Simulation summary

SO2Cl2 (Fdd2) by HSE06+D3 (remark: doubtful: it relaxed to a cell whose proportions differ from the given one's by over 8%; without LO-TO splitting) -> top zone-centre optical mode 1419 cm^-1
SnZr2S3Se3 (P3m1) by vdW-DF3-opt2 -> enthalpy of formation -1.18 eV/atom
Sn2Bi2Te2S3 (#8) by AM05 (remark: doubtful: the gap is so narrow that the bands may be inverted) -> harmonic mean of the directional hole effective masses 0.170 m₀
C2HgN2S2 (#14) by HSE06+D3 -> calculated min. direct gap 3.773 eV